Calculated properties

Q: What does DFT-r2SCAN give for a Si–Si defect pair (Si_Zr–Si_Zr) in monoclinic zirconium dioxide (P2_1/c) (in its lowest form at each charge) (remark: not checked against measurements)?
A: The lowest eigenvalue of the elastic dipole tensor in charge state 0 (positive for lattice expansion) is -25.1 eV, the intermediate principal elastic dipole component, charge 0 (sign convention: positive = expansive) is -10.9 eV and the elastic dipole tensor, max. principal value (q = 0, > 0 for expansion) is 3.4 eV.

Q: What does DD-r²SCAN give for substitutional Ta on the Ga site (Ta_Ga) in zincblende gallium phosphide (F-43m) (in its lowest form at each charge) (remark: not checked against measurements)?
A: The lowest principal value of the defect elastic dipole, q = +1, Fermi energy at the valence-band maximum (expansion positive) is 4.1 eV, the middle principal elastic dipole moment at charge +1, Fermi level at VBM (sign convention: positive expands the crystal) is 4.1 eV and the largest eigenvalue of the defect force-dipole tensor at charge +1, with the Fermi level at the valence band edge (positive when the defect expands the lattice) is 6.2 eV.

Q: What does DFT-HSE06 give for the Ge interstitial (Ge_i) in fluorite calcium fluoride (in the lowest form on its migration path) (remark: depends on the cell's size; not checked against measurements)?
A: The lowest principal value of the defect elastic dipole, q = +2, Fermi energy at the valence-band maximum (expansion positive) is 12.1 eV, the middle principal elastic dipole moment at charge +2, Fermi level at VBM (sign convention: positive expands the crystal) is 12.1 eV and the largest eigenvalue of the defect force-dipole tensor at charge +2, with the Fermi level at the valence band edge (positive when the defect expands the lattice) is 13.2 eV.

Q: What does DFT-HSE06 give for a vacancy–Sr defect pair (V_O–Sr_La) in hexagonal lanthana (P-3m1) (in its lowest form at each charge) (remark: the supercell may bias an open shell's anisotropy; not checked against measurements)?
A: The lowest eigenvalue of the elastic dipole tensor in charge state 0 (positive for lattice expansion) is 2.9 eV, the intermediate principal elastic dipole component, charge 0 (sign convention: positive = expansive) is 6.1 eV and the elastic dipole tensor, max. principal value (q = 0, > 0 for expansion) is 6.9 eV.

Q: What does DD-r²SCAN give for S on C's site next to vanadium (V, which isn't a vacancy) on Si's site in 4H-SiC (P63mc) (in its lowest form at each charge) (remark: not checked against measurements)?
A: The lowest principal value of the defect elastic dipole, q = +2, Fermi energy at the valence-band maximum (expansion positive) is 1.0 eV, the middle principal elastic dipole moment at charge +2, Fermi level at VBM (sign convention: positive expands the crystal) is 24.7 eV and the largest eigenvalue of the defect force-dipole tensor at charge +2, with the Fermi level at the valence band edge (positive when the defect expands the lattice) is 25.0 eV.

Q: What does DD-r²SCAN give for a F–Ba defect pair (F_O–Ba_Hf) in monoclinic hafnia (in its lowest form at each charge) (remark: not checked against measurements)?
A: The lowest principal value of the defect elastic dipole, q = -3, Fermi energy at the valence-band maximum (expansion positive) is 23.9 eV, the middle principal elastic dipole moment at charge -3, Fermi level at VBM (sign convention: positive expands the crystal) is 27.3 eV and the largest eigenvalue of the defect force-dipole tensor at charge -3, with the Fermi level at the valence band edge (positive when the defect expands the lattice) is 36.2 eV.

Q: What does HSEsol give for substitutional La on the Al site (La_Al) in corundum (aluminum oxide) (in its lowest form at each charge) (remark: the supercell may bias an open shell's anisotropy; not checked against measurements)?
A: The lowest principal value of the defect elastic dipole, q = +2, Fermi energy at the valence-band maximum (expansion positive) is 25.6 eV, the middle principal elastic dipole moment at charge +2, Fermi level at VBM (sign convention: positive expands the crystal) is 31.1 eV and the largest eigenvalue of the defect force-dipole tensor at charge +2, with the Fermi level at the valence band edge (positive when the defect expands the lattice) is 38.4 eV.

Task: estimate the HSEsol result for an Y–Y defect pair (Y_Hf–Y_Hf) in zircon-type hafnium silicate (in its lowest form at each charge) (remark: the pair may not be bound; not checked against measurements).
Answer: lowest principal value of the defect elastic dipole, q = -2, Fermi energy at the valence-band maximum (expansion positive) 26.4 eV, middle principal elastic dipole moment at charge -2, Fermi level at VBM (sign convention: positive expands the crystal) 26.9 eV and largest eigenvalue of the defect force-dipole tensor at charge -2, with the Fermi level at the valence band edge (positive when the defect expands the lattice) 29.2 eV

Q: What does DD-r²SCAN give for a Hf–Hf defect pair (Hf_Si–Hf_Si) in β-silicon nitride (in its lowest form at each charge) (remark: the supercell may bias an open shell's anisotropy; not checked against measurements)?
A: The lowest principal value of the defect elastic dipole, q = -1, Fermi energy at the valence-band maximum (expansion positive) is 29.8 eV, the middle principal elastic dipole moment at charge -1, Fermi level at VBM (sign convention: positive expands the crystal) is 41.0 eV and the largest eigenvalue of the defect force-dipole tensor at charge -1, with the Fermi level at the valence band edge (positive when the defect expands the lattice) is 57.0 eV.

Q: What does DFT-r2SCAN give for a C–Be defect pair (C_N–Be_Al) in wurtzite aluminum nitride (P6_3mc) (in its lowest form at each charge) (remark: not checked against measurements)?
A: The lowest principal value of the defect elastic dipole, q = -1, Fermi energy at the valence-band maximum (expansion positive) is -6.4 eV, the middle principal elastic dipole moment at charge -1, Fermi level at VBM (sign convention: positive expands the crystal) is 4.9 eV and the largest eigenvalue of the defect force-dipole tensor at charge -1, with the Fermi level at the valence band edge (positive when the defect expands the lattice) is 4.9 eV.

Task: estimate the DFT-HSE06 result for a Ti–B defect pair (Ti_Mg–B_Mg) in rocksalt magnesium oxide (in its lowest form at each charge) (remark: not checked against measurements).
Answer: lowest principal value of the defect elastic dipole, q = +3, Fermi energy at the valence-band maximum (expansion positive) 3.4 eV, middle principal elastic dipole moment at charge +3, Fermi level at VBM (sign convention: positive expands the crystal) 5.9 eV and largest eigenvalue of the defect force-dipole tensor at charge +3, with the Fermi level at the valence band edge (positive when the defect expands the lattice) 11.6 eV

Task: estimate the DFT-r2SCAN result for a Cu–Sn defect pair (Cu_i–Sn_Si) in low quartz (silica) (in its lowest form at each charge) (remark: the supercell may bias an open shell's anisotropy; not checked against measurements).
Answer: lowest principal value of the defect elastic dipole, q = +2, Fermi energy at the valence-band maximum (expansion positive) -2.5 eV, middle principal elastic dipole moment at charge +2, Fermi level at VBM (sign convention: positive expands the crystal) 1.3 eV and largest eigenvalue of the defect force-dipole tensor at charge +2, with the Fermi level at the valence band edge (positive when the defect expands the lattice) 9.8 eV